formula & method & remark & result \\
\hline
I4/mcm CuAl2(110) on P3221 SiO2(01-11) & r2SCAN+rVV10 with HSE06 band edges & this method failed a lab check: a barrier's change between two metals on one substrate & Schottky barrier height for electrons 3.02 eV; Schottky barrier height for holes 4.85 eV \\
1L-WSe$_{2}$ supported on W(110) & r2SCAN+rVV10 with HSE06 band edges & this method failed a lab check: a barrier's change between two contacts, against spectra & Schottky barrier height for electrons 0.742 eV; Schottky barrier height for holes 1.01 eV \\
Co(0001)–ZrO$_{2}$($\bar{1}$11) (baddeleyite structure) interface & r2SCAN+rVV10 with HSE06 band edges & - & Schottky barrier height for electrons 1.58 eV \\
fcc Pd(100)/cubic BaO(100), fit 2 & r2SCAN+rVV10 with HSE06 band edges & this method failed a lab check: a barrier's change between two metals on one substrate & Schottky barrier height for electrons 1.47 eV; Schottky barrier height for holes 1.76 eV \\
Mg on Cd$_{2}$SeTe(001) & r2SCAN with HSE06 band edges & this method failed a lab check: a barrier's change between two contacts on one III–V crystal; this method failed a lab check: a barrier's change between two nitrides or other such compounds on Si or Ge & Schottky barrier height for electrons -0.352 eV; Schottky barrier height for holes 1.45 eV \\
orthorhombic Fe$_{3}$Al$_{2}$Si$_{4}$(001)/tetragonal Ca$_{4}$Sb$_{2}$O(001) & r2SCAN+rVV10 with HSE06 band edges & this method failed a lab check: a barrier's change between two metals on one substrate & Schottky barrier height for electrons 0.251 eV; Schottky barrier height for holes 1.11 eV \\
fcc Al(110)/rhombohedral NaInSe$_{2}$(10$\bar{1}$4) & r2SCAN+rVV10 with HSE06 band edges & this method failed a lab check: a barrier's change between two metals on one substrate & Schottky barrier height for electrons 0.187 eV; Schottky barrier height for holes 1.59 eV \\
P-3m1 PtSe2(0001) on Pmn21 Cu2HgSiS4(010) & r2SCAN+rVV10 with HSE06 band edges & this method failed a lab check: a barrier's change between two metals on one substrate & Schottky barrier height for electrons 0.836 eV; Schottky barrier height for holes 0.805 eV \\